First-principles data

Compound; Space group; System; Method; Remark; Result
amorphous In-Zn oxide (In:Zn = 1:2); -; "Zn atom (neighbours O at 1.97, 1.97 and 1.97 Å; H at 1.73 Å; nearest metal In at 3.00 Å; 1.73 Å from the defect) at an O vacancy with two H 4.3 Å away (charge 0; as two H on metals; the missing O was bonded to 4 In; the metals nearest to the vacant site are In at 2.2 Å, In at 2.7 Å, In at 2.7 Å, In at 2.9 Å and Zn at 3.0 Å)"; r2SCAN; "not checked against measurements; a learned potential made the glass; includes a lasting rearrangement of the glass; with the core hole its sign may differ"; "Zn 1s binding energy shift in the initial-state approximation, relative to the Zn mean in the pristine film 0.48 eV; initial-state Zn 1s core-level binding energy shift relative to the same atom in the defect-free structure -0.28 eV"
Na adatom on Au(100); -; -; transition-state theory on PBEsol with r2SCAN+rVV10's prefactor; the same calculation in r2SCAN+rVV10 missed its lab check on barriers; "per-path rate constant for hopping in the lowest-barrier direction at 25 °C 1.6e+09 s⁻¹; per-path rate constant for hopping in the lowest-barrier direction at 100 °C 7e+09 s⁻¹; per-path rate constant for hopping in the lowest-barrier direction at 250 °C 3.8e+10 s⁻¹; per-path rate constant for hopping in the lowest-barrier direction at 400 °C 9.8e+10 s⁻¹"
a bilayer of HfSSe (S-Hf-Se from the bottom) on GaSe in AbbA CaB stacking; -; sites lettered from the bottom, anions in capitals, strained to a common lattice; LDA; not checked against measurements; "relative energy (AbbA BcA stacking taken as zero) 20.24 meV per unit cell; d_int (distance between the layers' facing atomic planes) 3.064 angstrom; Δφ (electrostatic potential in vacuum, above minus below) -35.3 mV; rigid-layer shear (C) mode frequency 9.6 1/cm; layer-breathing phonon frequency with the layers treated as rigid 25.5 1/cm"
initially clean α-Al₂O₃(0001) after substitution of O by 2 F (7.3 nm⁻²); -; recoil ejection of AlF from the surface, E_recoil = 8.51 eV applied to AlF as a whole, directed along the outward surface normal, 1 Al-O and 2 Al-F surface bonds, Al 0.88 Å below the topmost atom, 1.37 nm² cell, 0 K, single trajectory; r2SCAN molecular dynamics; -; "rise in potential energy 8.84 fs into the simulation 1.48 eV; rise in potential energy 19.64 fs into the simulation 3.30 eV; rise in potential energy 33.35 fs into the simulation 4.52 eV; rise in potential energy 54.24 fs into the simulation 5.18 eV; rise in potential energy 77.17 fs into the simulation 5.82 eV; rise in potential energy 112.55 fs into the simulation 6.04 eV"
Ba/Nb co-substituted Pca2₁ ZrO₂ (Ba on 3.12% of cation sites, Nb on 6.25% of cation sites); -; σ = 0, Zr₂₉Nb₂BaO₆₄ SQS (one configuration), homogeneous P reversal through Pbcm, O anions traversing the metal planes; HSE06 on r2SCAN+rVV10 geometries; -; calculated E_g (at the transition state) 4.56 eV
cubic BN (F-43m) with S/(S+N) = 1.56% (1.3×10²¹ cm⁻³); -; periodic arrangement of neutral dopant atoms, cell size and shape as in the undoped r2SCAN bulk; r2SCAN; not checked against measurements; "mean linear strain ε_lin if the fixed-cell constraint were released 0.438 %; Δa/a per unit doping concentration 3.30 Å3; calculated strain-only band gap change ΔE_g on doping -0.017 eV"
clean Rh(111) single-crystal surface; -; ordered monolayer of C6H6O (R-OH → RO* + ½ H2, R = phenyl), areal density 4.02 nm⁻², 2-molecule supercell; rev-vdW-DF2; "this kind of calculation missed its lab check; such changes were mostly too negative; a ring has leant over, and binds through its carbons"; WF shift vs. uncoated substrate -0.91 eV
aqueous cleavage of the Sn-O bond of Sn(CH3)2(OH)-OSn(OH)2CH3 (a cluster model of a tin-oxo resist) by F⁻; -; 3 additional explicit waters, etchant concentration 1 mol/L, via initial coordination of the entering group to the metal; LC-ωPBE-D3(BJ)/SMD//B3LYP-D4; "this method missed its lab check; includes the metal's uptake of water; the metal may hold too few waters; forms with a further bridge, which can be much lower, were left out"; "ΔG_RC relative to isolated reactants (T = 25 °C) 13.9 kJ/mol; free energy of activation for step 1 (Sn-O bond rupture with Sn-F bond formation) relative to the separate reactants at 25 °C 21.1 kJ/mol; Gibbs free energy change from the separated reactants to the bond-intact intermediate bearing a new non-water ligand on the metal center at 25 °C -0.3 kJ/mol; ΔG_PC relative to isolated reactants (T = 25 °C) 18.0 kJ/mol"
zircon-type hafnium(IV) silicate; -; Fe on the Hf site, charge +1, spin 7/2, about C1 symmetry, nucleus: O with 1 Si at 1.63 Å, 1 Fe at 1.98 Å and 1 Hf at 2.26 Å, 1.98 Å from the atom with the most spin; r2SCAN on HSE06 geometries; in a test radical the isotropic part was over 25% off the all-electron value; "Fermi contact hyperfine coupling a_iso of ¹⁷O -13.6 MHz; ¹⁷O dipolar hyperfine coupling T (A∥ = a_iso + 2T) -1.48 MHz"
InAlP₂:Mg (P-4m2, 12.5% of In sites, [Mg] = 1.4×10²¹ cm⁻³); -; non-SOC calculation, ordered alloy host at its undoped r2SCAN lattice constants, periodic neutral impurity array; r2SCAN; not checked against measurements; "Γ→Z conduction valley energy at fraction 0.21 relative to the conduction band edge (undoped host) 0.133 eV; change on doping of the conduction-band valley energy at 0.21 from Γ to Z relative to E_C -0.014 eV; R electron valley energy relative to the conduction band bottom in the undoped host 0.264 eV; change upon doping in the energy offset of the R conduction valley from the CBM 0.047 eV"
prereaction complex for the ligand exchange MoBr₄(g) + SiH(CH₃)₃(g) → MoHBr₃(g) + SiBr(CH₃)₃(g); -; 2S+1 = 3; r2SCAN-D4//ωB97X-D3(BJ); not checked against measurements; enthalpy relative to the separated reactants at 298 K -35.2 kJ/mol
AlEt3 adsorbed on bare monoclinic HfO2(001); -; coverage 0.95 × 10¹⁴ cm⁻², molecular state; r2SCAN+rVV10; "not checked against measurements; counts from the monomer, though the vapour can be largely dimers; the surface is metastable, as it has a lower form; at best metastable, as a reacted form is lower in r2SCAN+rVV10"; adsorption energy, defined as E(adsorbate/surface) − E(surface) − E(free adsorbate) -2.74 eV
decomposition of surface-bound N₂H₄ to surface-bound NH₂NH and H on Ru(10-15) with 5.9 coadsorbed C₂H₅ per nm²; -; slab cell with a surface area of 1.35 nm²; r2SCAN+rVV10//rev-vdW-DF2; "the same calculation in rev-vdW-DF2 missed its lab check on clean surfaces' barriers; the layer rearranges into a lower form than its reference; the layer rearranges into a higher form than its reference, and a lower one may exist; the layer has a lower arrangement that the search missed; the barrier may be too high, as the path starts above the reactants' lowest state; the search may have missed a lower arrangement of the layer"; reverse barrier referenced to the products adsorbed separately 1.54 eV
cubic Mo₃Al; Pm-3n, No. 223; La impurity, chemical potentials bounded by the elemental phases or spontaneous vacancy formation, competing compounds not considered; optB86b-vdW on r2SCAN geometries; the same calculation in r2SCAN missed its lab check; "equilibrium activation energy for diffusion by the Mo vacancy mechanism, relative to its most stable site (Mo-rich limit) 5.43 eV; activation energy for Mo-vacancy-mediated diffusion at equilibrium under Al-rich conditions, referenced to the most stable site 5.12 eV"
InN(0001):H; -; "reaction H2O(g) + H* → OH* + H2(g) (exchange with a surface group; the molecule's H atom bonds to the surface group's H atom, and the rest of the molecule stays on the surface) at a surface In atom, 3/4 ML H, 1.30 nm² supercell"; r2SCAN+rVV10; not checked against measurements; "activation barrier from the adsorbed state 0.68 eV; ΔE‡ measured from the infinitely separated reactants -0.48 eV; barrier for the back reaction of the adsorbed products 0.26 eV"
clean (111) surface of Cu₂O; -; "C atom (in C11H19O2; bonded to H and 2 C) of reacted 2,2,6,6-tetramethyl-3,5-heptanedione (enol) (split into C11H19O2 (on Cu) and H (on O)), coverage 0.81 × 10¹⁴ cm⁻²"; PBEsol ΔSCF on r2SCAN+rVV10 geometries; "its lab check passed, but had no case like this; another termination may be more stable; the surface is metastable, as it has a lower form; includes a rearrangement of the slab; other products may be lower; less sure, as electrons probably drifted into a level that the hole pulls down"; BE(C 1s) relative to E_vac of the surface prior to adsorption (single-line experimental calibration) 289.29 eV
YAG (Y3Al5O12); Ia-3d; Sr on Al's site, on the 16a site with 6 O neighbours at a mean 1.92 Å, with the pure elements as reservoirs; rev-vdW-DF2 with HSE06 band edges; "not converged with the cell's size; not checked against measurements"; "defect formation energy with E_F halfway between the VBM and CBM 3.78 eV; preferred defect charge q with the electron chemical potential at mid-gap -1 e"
the first intermediate in the aqueous cleavage of the Si-O bond of Si(OH)2F-OSi(OH)3 (a cluster model of SiO2) by acid hydrolysis with H3O⁺; -; "1 further explicit water, etchant at 1 mol/L, associative path; at this point: adduct"; ωB97M-V/SMD//B3LYP-D4; -; "Wiberg index of the scissile Si–O bond to the leaving group 0.69; central Si atomic charge (IAO) 1.97 e; IAO partial charge of the leaving oxygen atom -1.02 e"
amorphous Nb₂O₅ network; -; reaction Nb-O + CH3OH → Nb-OCH3 + H-O of one molecule with one Nb-O bond, attack on Nb bonded to 5 O, cleaving one 1.8 Å bond to O that bridges 2 Nb at 142°, site chosen for low product energy; PBE0-D3(BJ) on r2SCAN+rVV10 geometries; "the same calculation in r2SCAN+rVV10 missed its lab check on reaction energies; a learned potential made the glass; other bonds change too; the search is unsure in glasses with a metal; the attacked bond doesn't fully break"; reaction energy relative to the gas-phase molecule and the pristine glass (negative = exothermic) -0.56 eV
Zr(C2H4)Cp2Cl adsorbed on Al-terminated D023-ZrAl3(110); -; -; rev-vdW-DF2; this method missed its lab check; reaction energy to form it from solid zirconium and gaseous CH₄, HCl and H₂ 8.66 eV
Al- and H-doped o-HfO₂ (Pca2₁), Al on 3.12% of cation sites and H on 1.56% of anion sites; -; σ = 0, Hf₃₁AlO₆₃H SQS (one configuration), homogeneous P reversal through Pbcm, O anions traversing the metal planes; r2SCAN+rVV10; not checked against measurements; "activation barrier for ferroelectric switching 164.1 meV per formula unit; reaction energy of polarization switching, E_final − E_initial, without dopant rearrangement 18.3 meV per formula unit; spontaneous polarization P_s (half the switched charge along c) 70.6 μC/cm2"
Sr/Ta co-substituted Pca2₁ ZrO₂ (Sr on 3.12% of cation sites, Ta on 6.25% of cation sites); -; cell relaxed to zero stress, single Zr₂₉Ta₂SrO₆₄ SQS, lowest-energy polarization inversion path found with no imposed uniformity, 32 f.u.; HSE06 on r2SCAN+rVV10 geometries; -; calculated E_g (at the transition state) 5.49 eV
clean Re(0001) single-crystal surface; -; ordered monolayer of the carboxylic acid C9H18O2 (R-COOH → RCOO* + ½ H2, R = octyl); r2SCAN+rVV10 on rev-vdW-DF2 geometries; this kind of calculation missed its lab check; packing density with the lowest energy per molecule among 3.81, 4.36 and 5.08 4.36 molecules/nm²
hexagonal lanthanum sesquioxide; P-3m1, No. 164; Ti on the La site, M_tot = 1 μ_B at q = 0, M_tot = 0 μ_B at q = -1, metastable state at q = 0; HSE06; the spin is unsure; "acceptor ionization energy (0/-) 4.53 eV; acceptor level (0/-) below E_c 0.71 eV"
aqueous [Cu(NH3)(H2O)5]³⁺; -; octahedral, triplet; B3LYP-D4/C-PCM with no outer waters; -; "length of the Cu–ammine bond 2.031 angstrom; min. Cu–water bond length 2.002 angstrom; length of the longest copper–water bond 2.046 angstrom"
H2O attack on the Si–Si bond of the silicon model cluster SiH₃–SiH₃ in aqueous solution; -; competing direct path, no adduct formed, not the lowest path found, 4 extra explicit waters, pure water; DLPNO-CCSD(T)/CBS//B3LYP-D4 plus ωB97M-V/SMD solvation; this method missed its lab check; Gibbs energy of activation at 25 °C taken as the largest increase from the reactants or any preceding minimum 149.4 kJ/mol
antipolar orthorhombic (Pbca) ZrO₂ co-doped with 3.12 cat.% Sr and 6.25 cat.% Nb; -; fully relaxed, single Zr₂₉Nb₂SrO₆₄ SQS; r2SCAN; not checked against measurements; total energy relative to the ferroelectric orthorhombic phase (Pca21) -10.3 meV per formula unit
an O vacancy with added 2 H near the interface of orthorhombic Hf0.5Zr0.5O2(100) on amorphous SiO2; -; 1.8 Å into the orthorhombic Hf0.5Zr0.5O2 from interface 1; TASK; "one site in one model; a metastable level in HSE06; the passivant doesn't stay bonded at the defect; the defect moves or rebonds away from this site; a nearby site is lower; a lower state of another sort isn't counted; the same calculation in HSE06 missed its lab check"; ε(+4/+2) − E_VBM (orthorhombic Hf₀.₅Zr₀.₅O₂) 3.33 eV
cubic Mg₃CdTe₄; P-43m, No. 215; K on the Cd site, ordered alloy; r2SCAN+rVV10; -; "nearest-neighbour distance d_NN of K (neighbour: Te), charge 0 3.20 angstrom; off-center displacement of K (charge state 0) 0.45 angstrom"
Si dangling bond (backed by two Si and one Ge) with added SH near the interface of HfO2/SiO2 on Si0.75Ge0.25(001) strained to Si; -; d = 0.5 Å into Si₀.₇₅Ge₀.₂₅, measured from interface 1 (SiO₂ on the upper (001) face of Si₀.₇₅Ge₀.₂₅); HISS; "one site in one model; the site was built around H, so may be tight; a lower structure may be missing; its depth differs with its charge; not checked against measurements"; "binding energy with respect to a gas-phase SH radical, positive when bound, with charge q = 0 before and after 3.24 eV; binding energy (positive if bound) relative to a free SH radical, Fermi level at the VBM of Si₀.₇₅Ge₀.₂₅ 3.24 eV; SH binding energy vs. the free radical, positive when bound, E_F at Si₀.₇₅Ge₀.₂₅ mid-gap 3.24 eV; E_b(SH) relative to the isolated SH radical, E_b > 0 if bound, E_F = E_C of Si₀.₇₅Ge₀.₂₅ 2.96 eV"
otherwise clean (001) surface of GaAs in the β2(2×4) structure; -; "reaction SH* → S* + H* (decomposition of an adsorbed fragment; the group's H moves to a surface As atom that is three or more bonds from its site, and its S atom bonds to a surface Ga atom that is two bonds from its site) at a threefold atom at the trench's edge and the dimer atom that it bears (Ga-SH and As-H), in-plane supercell area 2.55 nm²"; rev-vdW-DF2//r2SCAN+rVV10; r2SCAN+rVV10 missed its lab check on barriers; "activation barrier 0.83 eV; reverse activation energy 0.12 eV"
amorphous In-Zn oxide (In:Zn = 1:3); -; "In atom (with a share of the trapped electrons; neighbours O at 2.16, 2.23, 2.25, 2.37 and 2.56 Å; nearest metal Zn at 2.91 Å; 3.02 Å from the defect) at interstitial H (charge -1; as a hydroxyl; nearest metals In at 2.4 Å, In at 2.5 Å, Zn at 2.6 Å, Zn at 2.8 Å and In at 3.0 Å)"; r2SCAN; "not checked against measurements; a learned potential made the glass; it may ionize in a larger cell; metals trap two of the electrons, and in HSE06 such forms are almost never as stable as charge +1; without the cell's charged background, about 0.2 eV higher per unit of positive charge; with the core hole its sign may differ"; "In 1s binding energy shift in the initial-state approximation, relative to the In mean in the pristine film 0.24 eV; initial-state In 1s core-level binding energy shift relative to the same atom in the defect-free structure 0.14 eV"